Simulation summary

We ran TM on a Li_In center in body-centered tetragonal indium (1 in 32) (remark: doubtful: it includes the strain energy of another functional's geometry) and found that its substitution energy E_sub is -0.41 eV.
We ran PBEsol on a (110)-oriented surface of SnPo (F-43m) (10.2 Å film) and found that its computed min. direct gap is 0.815 eV.
We ran r²SCAN+rVV10 on Mg2Cd3S4Te (R3m) and found that its CBM effective mass is 0.19 m_0.
When a neutral Mg_Ni center in Mg2Ni3Si Laves phase (24-atom cell, from the pure elements) is calculated with r2SCAN, the E_form is 1.67 eV.
When a neutral P_Fe center in Nb4FeP (P4/mcc) (24-atom cell) is calculated with AM05, the D(E) averaged from about 0.4 eV below to about 0.4 eV above E_F is 0.897 states/eV per atom.
When an O_S center in Cu2CdGeS2Te2 (Fmm2) (1 in 8) is calculated with LC-ωPBE+SOC, the computed widest band gap in the vicinity of the Fermi level is 5.243 eV and the computed energy of the lowest unoccupied state relative to the highest occupied state is 5.243 eV.
We ran PBEsol on a (110)-oriented surface of TaMo (P4mm) (6.8 Å film) and found that its γ_surf is 3.09 J m-2.
When Ta7Si (I4/mmm) is calculated with r2SCAN, the D(E) averaged from about 0.4 eV below to about 0.4 eV above E_F is 0.895 states/eV per atom.
We ran PBEsol on a (001)-oriented surface of NdSF (P4/nmm) (13.6 Å film) and found that its mean nearest-neighbour distance is 2.618 Å, its vertical distance between the film's topmost and bottommost nuclei is 11.73 Å and its shortest interatomic distance is 2.493 Å.
When a Fe_Ru center in YRu2Ga2C (P4/mmm) (1 in 8) is calculated with HSE12s, the D(E) averaged from about 0.4 eV below to about 0.4 eV above E_F is 0.305 states/eV per atom.
We ran PBEsol on a (110)-oriented surface of ScCoPtGa (F-43m) (8.7 Å film) and found that its computed energy gap is 0.00 eV.
When a neutral Va_Np center in BaNpP2O8 (C2/c) (48-atom cell) is calculated with HSE06, the computed energy of the lowest unoccupied state relative to the highest occupied state is 1.381 eV, the net magnetic moment of the simulation cell (spin only) is 5 μ_B and the largest local magnetic moment (spin contribution) is 2.181 μ_B.